Within r2SCAN, tetragonal BaMg$_{2}$Sn$_{2}$ (No. 129) is found to have a DOS at E$_{F}$ with SOC of 0.21 per eV per atom.

Ba4AgAuI2 (P2/m) was studied in r²SCAN+rVV10, where its DOS at E$_{F}$ with SOC equals 0.22 per eV per atom.

orthorhombic Sr$_{2}$Ir$_{5}$B$_{4}$ (No. 69) was studied in r2SCAN, where its DOS at E$_{F}$ with SOC equals 0.38 per eV per atom.

Within r2SCAN, PbMo$_{6}$Se$_{8}$ Chevrel phase is found to have a DOS at E$_{F}$ with SOC of 0.44 per eV per atom.

tetragonal La$_{2}$RuPt$_{3}$P$_{4}$ (No. 115) was studied in r2SCAN, where its DOS at E$_{F}$ with SOC equals 0.32 per eV per atom and its cohesion energy calculated with SO coupling equals 5.37 eV/atom.

Within r2SCAN, monoclinic CaPt$_{3}$In$_{6}$ (No. 11) is found to have a DOS at E$_{F}$ with SOC of 0.37 per eV per atom.

Within r2SCAN, monoclinic Pd$_{8}$SnGe$_{2}$ (No. 12) is found to have a DOS at E$_{F}$ with SOC of 0.38 per eV per atom.

TlAgHg2S4 (I-42m) was studied in r²SCAN+rVV10, where its DOS at E$_{F}$ with SOC equals 0.002 per eV per atom.

Within r2SCAN, tetragonal W$_{2}$Ru$_{5}$AlB$_{2}$ (No. 127) is found to have a DOS at E$_{F}$ with SOC of 0.21 per eV per atom and a cohesion energy calculated with SO coupling of 6.56 eV/atom.

Within r2SCAN, orthorhombic Ba$_{5}$Pt$_{2}$Au (No. 63) is found to have a DOS at E$_{F}$ with SOC of 0.41 per eV per atom.

Within r2SCAN, orthorhombic Ti$_{6}$AuZn$_{5}$ (No. 65) is found to have a DOS at E$_{F}$ with SOC of 0.50 per eV per atom.

tetragonal Ce$_{2}$PtIn$_{8}$ (No. 123) was studied in r2SCAN, where its DOS at E$_{F}$ with SOC equals 0.46 per eV per atom.

Within r2SCAN, rhombohedral Ir$_{3}$In$_{4}$ (No. 166) is found to have a DOS at E$_{F}$ with SOC of 0.50 per eV per atom.

Within r²SCAN+rVV10, orthorhombic SrBi$_{5}$ (No. 65) is found to have a DOS at E$_{F}$ with SOC of 0.54 per eV per atom.

Within r²SCAN+rVV10, YSb2 (C2/m) is found to have a DOS at E$_{F}$ with SOC of 0.27 per eV per atom.

Within r2SCAN, monoclinic La$_{2}$PtSi$_{2}$ (No. 12) is found to have a DOS at E$_{F}$ with SOC of 0.44 per eV per atom and a cohesion energy calculated with SO coupling of 5.49 eV/atom.